cubic Fe₂GaSi in Pm3̄m, no. 221 / r²SCAN / n(Si 3p) per atom summed over filled states 2.8 / centre of gravity of the occupied Si 3p states with respect to the Fermi energy -5.03 eV
Ag5AsO6 in C2/m / r²SCAN / n(O 2p) per atom summed over filled states 5.0 / centre of gravity of the occupied O 2p states with respect to the Fermi energy -3.86 eV
tetragonal HfIr₃Ga₂ in P4/mmm, no. 123 / r²SCAN / n(Hf 5d) per atom summed over filled states 2.9 / centre of gravity of the occupied Hf 5d states with respect to the Fermi energy -3.25 eV / n(Ir 5d) per atom summed over filled states 8.0 / centre of gravity of the occupied Ir 5d states with respect to the Fermi energy -3.25 eV / n(Ga 4s) per atom summed over filled states 1.0 / centre of gravity of the occupied Ga 4s states with respect to the Fermi energy -8.35 eV
triclinic C₁₂H₁₂N₆O₄ in P1̄, no. 2 / r²SCAN+rVV10 / n(N 2p) per atom summed over filled states 3.1 / occupied N 2p band center relative to the valence band maximum -4.51 eV
monoclinic Ba₂LuAg₅S₆ in C2/m, no. 12 / r²SCAN / n(Ag 4d) per atom summed over filled states 9.8 / occupied Ag 4d band center relative to the valence band maximum -3.63 eV / n(Ba 5p) per atom summed over filled states 6.0 / occupied Ba 5p band center relative to the valence band maximum -12.70 eV / n(Lu 5d) per atom summed over filled states 1.9 / n(Lu 4f) per atom summed over filled states 14
orthorhombic Tl₂CuCl₃F in Immm, no. 71 / r²SCAN+U / n(Tl 6s) per atom summed over filled states 1.9 / occupied Tl 6s band center relative to the valence band maximum -3.23 eV / n(Tl 6p) per atom summed over filled states 0.6 / occupied Tl 6p band center relative to the valence band maximum -2.53 eV / n(Cu 3d) per atom summed over filled states 9.2 / occupied Cu 3d band center relative to the valence band maximum -3.92 eV
half-Heusler LiAlSi / r²SCAN / n(Al 3p) per atom summed over filled states 2.1 / occupied Al 3p band center relative to the valence band maximum -3.95 eV / n(Si 3p) per atom summed over filled states 3.5 / occupied Si 3p band center relative to the valence band maximum -2.96 eV
monoclinic Mn₂TiSe₄ in Cm, no. 8 / r²SCAN / n(Mn 3d) per atom summed over filled states 5.3 / centre of gravity of the occupied Mn 3d states with respect to the Fermi energy -3.13 eV / n(Ti 3d) per atom summed over filled states 2.6 / centre of gravity of the occupied Ti 3d states with respect to the Fermi energy -2.94 eV / n(Se 4p) per atom summed over filled states 4.8 / centre of gravity of the occupied Se 4p states with respect to the Fermi energy -3.23 eV
tetragonal La₂Pd₃AgGe₄ in P4̄m2, no. 115 / r²SCAN / n(Ag 4d) per atom summed over filled states 9.7 / centre of gravity of the occupied Ag 4d states with respect to the Fermi energy -5.26 eV / n(Ge 4s) per atom summed over filled states 1.4 / centre of gravity of the occupied Ge 4s states with respect to the Fermi energy -8.69 eV / n(Ge 4p) per atom summed over filled states 2.8 / centre of gravity of the occupied Ge 4p states with respect to the Fermi energy -2.95 eV
Na2PbUCl8 in P2/m / r²SCAN+U / n(Pb 6s) per atom summed over filled states 2.0 / occupied Pb 6s band center relative to the valence band maximum -6.30 eV / n(Pb 6p) per atom summed over filled states 1.2 / n(U 6d) per atom summed over filled states 2.1 / n(U 5f) per atom summed over filled states 2.7 / occupied U 5f band center relative to the valence band maximum -1.07 eV
orthorhombic PdAl₃ in Pnma, no. 62 / r²SCAN / n(Pd 4d) per atom summed over filled states 9.3 / centre of gravity of the occupied Pd 4d states with respect to the Fermi energy -4.86 eV / n(Al 3p) per atom summed over filled states 2.1 / centre of gravity of the occupied Al 3p states with respect to the Fermi energy -3.99 eV
tetragonal KRaBiO₄ in I4mm, no. 107 / r²SCAN / n(O 2p) per atom summed over filled states 5.1 / occupied O 2p band center relative to the valence band maximum -1.27 eV
Zr5Ru4Ga in P4/mmm / r²SCAN / n(Ga 4p) per atom summed over filled states 2.3 / centre of gravity of the occupied Ga 4p states with respect to the Fermi energy -3.05 eV
monoclinic Gd₃Pt₂Si₄ in C2/m, no. 12 / r²SCAN / n(Gd 5d) per atom summed over filled states 2.1 / centre of gravity of the occupied Gd 5d states with respect to the Fermi energy -2.67 eV / n(Gd 4f) per atom summed over filled states 7.1 / centre of gravity of the occupied Gd 4f states with respect to the Fermi energy -5.26 eV / n(Pt 5d) per atom summed over filled states 8.9 / centre of gravity of the occupied Pt 5d states with respect to the Fermi energy -4.01 eV
hexagonal UAuGe in P6₃/mmc, no. 194 / r²SCAN / n(U 6d) per atom summed over filled states 2.5 / centre of gravity of the occupied U 6d states with respect to the Fermi energy -2.99 eV / n(U 5f) per atom summed over filled states 3.0 / centre of gravity of the occupied U 5f states with respect to the Fermi energy -0.60 eV / n(Au 5d) per atom summed over filled states 9.4 / centre of gravity of the occupied Au 5d states with respect to the Fermi energy -5.41 eV
Ca2MnTa2O8 in C2/c / r²SCAN+U / n(Mn 3d) per atom summed over filled states 5.1 / occupied Mn 3d band center relative to the valence band maximum -2.27 eV / n(Ta 5d) per atom summed over filled states 2.4 / occupied Ta 5d band center relative to the valence band maximum -4.58 eV / n(O 2p) per atom summed over filled states 5.1 / occupied O 2p band center relative to the valence band maximum -3.25 eV
rhombohedral Rh₄Sb₃Te₅ in R3, no. 146 / r²SCAN / n(Rh 4d) per atom summed over filled states 8.3 / centre of gravity of the occupied Rh 4d states with respect to the Fermi energy -3.18 eV / n(Sb 5s) per atom summed over filled states 1.7 / centre of gravity of the occupied Sb 5s states with respect to the Fermi energy -9.78 eV / n(Sb 5p) per atom summed over filled states 3.2 / centre of gravity of the occupied Sb 5p states with respect to the Fermi energy -3.72 eV
monoclinic MgPtAl₃ in P2₁/m, no. 11 / r²SCAN / n(Pt 5d) per atom summed over filled states 9.1 / centre of gravity of the occupied Pt 5d states with respect to the Fermi energy -4.65 eV / n(Al 3p) per atom summed over filled states 2.4 / centre of gravity of the occupied Al 3p states with respect to the Fermi energy -3.84 eV
tetragonal HfPt₅Al in P4/mmm, no. 123 / r²SCAN / n(Hf 5d) per atom summed over filled states 2.9 / centre of gravity of the occupied Hf 5d states with respect to the Fermi energy -3.54 eV / n(Pt 5d) per atom summed over filled states 9.0 / centre of gravity of the occupied Pt 5d states with respect to the Fermi energy -3.32 eV / n(Al 3p) per atom summed over filled states 2.3 / centre of gravity of the occupied Al 3p states with respect to the Fermi energy -3.84 eV
hexagonal BiSF in P6₃/mmc, no. 194 / r²SCAN / n(F 2p) per atom summed over filled states 5.6 / occupied F 2p band center relative to the valence band maximum -4.32 eV
monoclinic Sr₂Zn₂Si in C2/m, no. 12 / r²SCAN / n(Zn 3d) per atom summed over filled states 10 / centre of gravity of the occupied Zn 3d states with respect to the Fermi energy -7.36 eV / n(Si 3p) per atom summed over filled states 4.3 / centre of gravity of the occupied Si 3p states with respect to the Fermi energy -2.01 eV
orthorhombic Ho₃ReB₇ in Cmcm, no. 63 / r²SCAN / n(Ho 5d) per atom summed over filled states 2.1 / centre of gravity of the occupied Ho 5d states with respect to the Fermi energy -3.14 eV / n(Re 5d) per atom summed over filled states 5.7 / centre of gravity of the occupied Re 5d states with respect to the Fermi energy -3.01 eV / n(B 2p) per atom summed over filled states 2.5 / centre of gravity of the occupied B 2p states with respect to the Fermi energy -3.78 eV
trigonal Cs₃LiMg₂Br₈ in P3̄m1, no. 164 / r²SCAN+rVV10 / n(Cs 5p) per atom summed over filled states 6.0 / occupied Cs 5p band center relative to the valence band maximum -6.38 eV / n(Br 4p) per atom summed over filled states 5.8 / occupied Br 4p band center relative to the valence band maximum -0.96 eV
orthorhombic Ba₄PdBi₈ in Pmm2, no. 25 / r²SCAN+rVV10 / n(Ba 5p) per atom summed over filled states 6.0 / centre of gravity of the occupied Ba 5p states with respect to the Fermi energy -13.86 eV / n(Pd 4d) per atom summed over filled states 9.4 / centre of gravity of the occupied Pd 4d states with respect to the Fermi energy -3.27 eV / n(Bi 6s) per atom summed over filled states 1.9 / centre of gravity of the occupied Bi 6s states with respect to the Fermi energy -10.74 eV
Mg14ZnSn in P-6m2 / r²SCAN / n(Zn 3d) per atom summed over filled states 10 / centre of gravity of the occupied Zn 3d states with respect to the Fermi energy -7.36 eV / n(Sn 5s) per atom summed over filled states 1.9 / centre of gravity of the occupied Sn 5s states with respect to the Fermi energy -7.53 eV / n(Sn 5p) per atom summed over filled states 4.1 / centre of gravity of the occupied Sn 5p states with respect to the Fermi energy -3.01 eV
rhombohedral Tl₃Sc₃USe₈ in R3̄m, no. 166 / r²SCAN+rVV10 / n(Tl 6s) per atom summed over filled states 1.9 / occupied Tl 6s band center relative to the valence band maximum -4.94 eV / n(Tl 6p) per atom summed over filled states 0.9 / n(Sc 3d) per atom summed over filled states 1.6 / n(U 6d) per atom summed over filled states 2.4 / n(U 5f) per atom summed over filled states 2.9
monoclinic InTiF₄ in C2/c, no. 15 / r²SCAN+U / n(F 2p) per atom summed over filled states 5.6 / occupied F 2p band center relative to the valence band maximum -5.96 eV
BaPd2In9 in P6/mmm / r²SCAN / n(In 5p) per atom summed over filled states 2.0 / centre of gravity of the occupied In 5p states with respect to the Fermi energy -3.48 eV
monoclinic BaPd(SO₄)₂ in C2/m, no. 12 / r²SCAN / n(O 2p) per atom summed over filled states 4.9 / occupied O 2p band center relative to the valence band maximum -4.08 eV
Nd2NCl2F in Ibam / r²SCAN / n(F 2p) per atom summed over filled states 5.6 / occupied F 2p band center relative to the valence band maximum -5.74 eV
tetragonal Ba₂AgInO₄ in P4/mmm, no. 123 / r²SCAN / n(Ag 4d) per atom summed over filled states 9.6 / occupied Ag 4d band center relative to the valence band maximum -3.61 eV / n(Ba 5p) per atom summed over filled states 5.9 / occupied Ba 5p band center relative to the valence band maximum -11.56 eV / n(In 5s) per atom summed over filled states 0.5 / occupied In 5s band center relative to the valence band maximum -5.58 eV
tetragonal CsRbCd₂F₆ in P4/mmm, no. 123 / r²SCAN / n(Cs 5p) per atom summed over filled states 6.0 / occupied Cs 5p band center relative to the valence band maximum -5.38 eV / n(Rb 4p) per atom summed over filled states 6.0 / occupied Rb 4p band center relative to the valence band maximum -7.97 eV / n(Cd 4d) per atom summed over filled states 9.9 / occupied Cd 4d band center relative to the valence band maximum -5.23 eV